Calculated properties

Task: estimate the DFT (r2SCAN) result for the neutral Li interstitial in Cd4HgZnS6 (P3m1) (36-site supercell).
Answer: max. displacement of host atoms 0.345 Å

Q: What does DFT (PBEsol) give for the (010) surface of Sr2PdNiAs4 (Amm2) (11.1 Å film)?
A: The surface energy per unit area is 0.93 J/m².

Task: estimate the hybrid DFT (HSE06) result for Ge2Sb2SeTe4(010) surface (Cm) (8.9-Å-thick slab).
Answer: ionization energy 4.98 eV

Task: estimate the HISS result for Ga at the In position (site 2 of 5) in Mg3AgIn12 (P4/mmm) (Ga doping level: 8.33%).
Answer: mean density of states in a window of roughly ±0.4 eV centred on EF 0.323 states/eV per atom

Task: estimate the DFT (r2SCAN) result for Ta2RuPt(001) surface (C2/m) (9.7-Å-thick slab).
Answer: surface energy per unit area 2.32 J/m²

Task: estimate the DFT (PBEsol) result for a neutral Au vacancy (next to 6 Au, 2 Ca and 6 La) in CaLa5Au6 (C2/m) (pure-element reservoirs, 24-atom supercell).
Answer: formation energy 1.73 eV

Task: estimate the hybrid DFT (HSE06) result for ordered SnSe0.25Te0.75 (Cmmm).
Answer: theoretical ε(lowest unoccupied) − ε(highest occupied) 0.034 eV

Task: estimate the DFT (LDA) result for a (001) film of BaCaSn (about 10 Å thick, with Pd for the outermost Ba).
Answer: mean density of states in a window of roughly ±0.2 eV centred on EF 0.593 states/eV per atom

Q: What does DFT (r2SCAN) give for BaMg2Te2S (Imm2)?
A: The excess enthalpy over a mechanical mixture of Immm BaMg2S3 and Immm BaMg2Te3 is 38.56 meV per atom.

Task: estimate the DFT (r2SCAN) result for Si at the Ge position in thortveitite-type indium germanate (Si doping level: 10%).
Answer: theoretical width of the largest electronic gap close to EF 2.828 eV and theoretical ε(lowest unoccupied) − ε(highest occupied) 2.828 eV
Measurements on undoped In2Ge2O7 (C2/m) find a band gap of 4.43 eV.

Q: What does hybrid DFT (HSE06) give for a slab cut parallel to the (010) plane of Ag2Cu2TeO6 (thickness t ≈ 9 Å (ordered-cell indices), Cr substitution at the outermost Cu sites)?
A: The magnetic moment is 0.27 Bohr magnetons per atom.

Q: What does hybrid DFT (HSE06) give for N at the O position (site 5 of 7) in LaTi3O7 (P21/m) (on 1 of 28 sublattice sites) (remark: doubtful: the cell isn't fully relaxed)?
A: The mean density of states in a window of roughly ±0.4 eV centred on EF is 0.069 states/eV per atom.

Q: What does DFT (r2SCAN) give for P substituting for S in Ti3S (Cmcm) (1 in 6)?
A: The mean density of states in a window of roughly ±0.4 eV centred on EF is 0.734 states/eV per atom.

Task: estimate the DFT (r2SCAN) result for RhPt3(111) surface (Pm-3m) (4.5-Å-thick slab).
Answer: workfunction 5.61 eV

Task: estimate the DFT (PBEsol) result for Sb at the Mn position in MnNi3S4 (P-43m) (on 1 of 4 sublattice sites).
Answer: mean density of states in a window of roughly ±0.4 eV centred on EF 0.721 states/eV per atom

Q: What does TASK give for a neutral S vacancy (next to 2 Mo and 1 Ti) in a sheet of TiMoReS6 (27-site supercell)?
A: The workfunction is 5.31 eV.